[HSE06 hybrid DFT] wurtzite AlN doped with 16.7% Sb on the cation sites, zero stress, one Al40Sb8N48 special quasirandom structure (SQS): longitudinal sound speed along c at open circuit = 8.99 km/s